{"compound": "(331̄)-oriented MgZn₂Se₃ surface", "space_group": "Cc", "method": "DFT (r2SCAN)", "surface energy γ [J/m2]": 0.46}
{"compound": "Mn11Pd21", "space_group": "P4/mmm", "system": "(100) surface", "method": "DFT (r2SCAN)", "surface energy γ [J/m2]": 1.65}
{"compound": "(011)-oriented TeSeO₄ surface", "space_group": "Ima2", "method": "DFT (r2SCAN)", "surface energy γ [J/m2]": 0.47}
{"compound": "(201̄)-oriented Fe₅Co₂Al₇ surface", "space_group": "P2/m", "method": "DFT (r2SCAN)", "surface energy γ [J/m2]": 2.26}
{"compound": "(001)-oriented AuRe₃Se₄ surface", "space_group": "P1̄", "method": "r2SCAN+rVV10", "surface energy γ [J/m2]": 0.48}
{"compound": "TaMn2Fe6", "space_group": "R-3", "system": "(11-20) surface", "method": "DFT (r2SCAN)", "surface energy γ [J/m2]": 2.46}
{"compound": "MoAgSbS", "space_group": "P63mc", "system": "(0001) surface", "method": "r2SCAN+rVV10", "remark": "may be polar", "surface energy γ [J/m2]": 0.87}
{"compound": "(202̄3)-oriented Ti₂InN surface", "space_group": "P6₃/mmc", "method": "DFT (r2SCAN)", "surface energy γ [J/m2]": 1.76}
{"compound": "(311)-oriented ZrNbFe₄ surface", "space_group": "F4̄3m", "method": "r2SCAN+rVV10", "surface energy γ [J/m2]": 2.82}
{"compound": "(112̄3)-oriented Ti₁₁CrAl₆N₆ surface", "space_group": "P31m", "method": "DFT (r2SCAN)", "surface energy γ [J/m2]": 2.15}
{"compound": "(120)-oriented VO surface", "space_group": "Pmmn", "method": "DFT (r2SCAN)", "surface energy γ [J/m2]": 2.04}
{"compound": "(101̄6)-oriented AlSi₃C₃N surface", "space_group": "P3m1", "method": "DFT (r2SCAN)", "remark": "may be polar", "surface energy γ [J/m2]": 3.26}